{"compound": "V-Ru-Au-Zn compound VRuAuZn", "space_group": "#216", "method": "EV93", "total magnetic moment per atom [μ_B/atom]": 0.40}
{"compound": "Pd2AuIn4", "space_group": "C2/m", "system": "+1.5% shear strain between [010] and [001]", "method": "r2SCAN", "remark": "doubtful: the k-mesh, or the interpolation on it, may be too coarse; without LO-TO splitting", "highest-frequency Γ mode without LO–TO splitting [cm^-1]": 165}
{"compound": "SrCaPb2TeSeS2", "space_group": "#6", "method": "r2SCAN", "E_f [eV atom⁻¹]": -1.43}
{"compound": "Ti-Nb-Mo-Ni compound Ti6Nb2MoNi3", "space_group": "#65", "method": "r2SCAN", "mass per unit volume [g/cm^3]": 6.845, "mean nearest-neighbor separation [Å]": 2.656, "lattice parameter along the a axis [Å]": 4.407, "b [Å]": 13.25, "c-axis lattice parameter [Å]": 6.192, "mean nearest-neighbour (NN) distance of niobium for a coordination number of 14 [Å]": 2.899}